Simulation summary

crystal; space group; case; method; mean outward shift of the defect site's first shell of neighbours [Å]; largest shift of a host atom [Å]
orthorhombic magnesium aluminate; Imma; neutral oxygen vacancy (next to 3 Al and 1 Mg), 28-atom supercell; DFT (PBEsol); -0.019; 0.098
hexagonal ordered Ta0.25Nb0.75N; P-6m2; neutral nitrogen vacancy (next to 4 Nb and 2 Ta), 24-atom supercell; DFT (PBEsol); 0.015; 0.016
tetragonal ordered Ge2.5Si0.5N4; I-4; neutral nitrogen vacancy (next to 3 Ge), 28-atom supercell; DFT (PBE); -0.104; 0.189
tetragonal ordered Mg0.5Zn0.5O; P-4m2; neutral oxygen vacancy, 32-atom supercell; DFT (PBE); -0.088; 0.234
cubic Li2AuGe; F-43m; neutral lithium vacancy (next to 4 Au and 4 Li), 32-atom supercell; r2SCAN meta-GGA; -0.238; 0.491
monoclinic Li4PH; C2/c; neutral hydrogen vacancy, 24-atom supercell; DFT (PBEsol); 0.075; 0.079
rhombohedral HfTaC2; R-3m; neutral hafnium vacancy, 28-atom supercell; DFT (PBEsol); 0.059; 0.083
alumotantite (aluminum tantalate); -; neutral tantalum on the aluminum site, 48-atom supercell; r2SCAN meta-GGA; 0.122; 0.260
MgZn2O3; P3m1; neutral O vacancy (site 2 of 6), 36-atom cell; DFT (PBEsol); -0.131; 0.189
monoclinic HgZn4S3Se2; Cm; neutral mercury on the zinc site (site 4 of 4), 30-atom supercell; DFT (PBEsol); 0.174; 0.175
monoclinic HfZr4C2N3; Cm; neutral zirconium vacancy (site 2 of 4), 30-atom supercell; DFT (PBE); 0.139; 0.143
Sr2ZrTiO6; I4/m; neutral O vacancy (6-fold site), 30-atom cell; DFT (PBE); 0.087; 0.093